one Cr atom on suspended single-layer 1H-MoS<sub>2</sub> with one O substituting for S on the upper side, adsorbed from below
functional: r²SCAN+rVV10
remark: this method missed its lab check
height above the sheet's mid-plane: -3.10 Å

amorphous HfO<sub>2</sub> with 6.7 OH per 100 Å² of surface, reaction O-H* + Ru(EtCp)2 → O-Ru(EtCp)* + EtCpH (Ru(EtCp)2 = bis(ethylcyclopentadienyl)ruthenium) at a full inhibitor layer of acetic acid (bound by AcOH + OH* → C2H3O2* + H2O; 6.7 per nm²), less one molecule per cell,, A = 1.19 nm², P = 10 Pa
functional: transition-state theory on ωB97M-V//r²SCAN+rVV10
remark: not checked against measurements; a surface atom is drawn up, over an unknown barrier; an unconfirmed saddle; one patch of a glass that a learned potential made; other bonds change too; with estimated vibrations
log10 of the net rate per site in s⁻¹, ignoring competing reactions (150 °C): -28.1
log10 of the net rate per site in s⁻¹, ignoring competing reactions (250 °C): -23.0
log10 of the net rate per site in s⁻¹, ignoring competing reactions (350 °C): -19.6

amorphous InGaZnO<sub>4</sub> generated with a cooling rate of 3 K/ps, O atom (of a hydroxyl; neighbours Zn at 2.04 Å (which has 5 O), Ga at 2.06 Å (5 O), Zn at 2.15 Å (6 O); H at 0.972 Å; 0.97 Å from the defect) at interstitial H (charge -1; as a hydroxyl; nearest metals Zn at 2.5 Å, Zn at 2.6 Å, Ga at 2.7 Å, Zn at 2.8 Å and Ga at 3.2 Å)
functional: r²SCAN ΔSCF
remark: a learned potential made the glass; metals trap two of the electrons, and in HSE06 such forms are almost never as stable as charge +1; includes a lasting rearrangement of the glass; without the cell's charged background, about 0.2 eV higher per unit of positive charge
core-level O 1s binding-energy shift (relative to its element's mean in the defect-free film): 1.23 eV

the reaction SiF4* → SiF3* + F* on Si-terminated tetragonal MoSi2(112) precovered with 7.3 Si per nm², 1.24 nm² cell
functional: harmonic transition-state theory on optB88-vdW//rev-vdW-DF2
remark: the same calculation in rev-vdW-DF2 missed its lab check on clean surfaces' barriers; the surface itself rearranges; the layer rearranges into a lower form than its reference; the search may have missed a lower arrangement of the layer
log10 of the backward rate constant in s⁻¹ (300 °C, per site at unit coverages): 2.0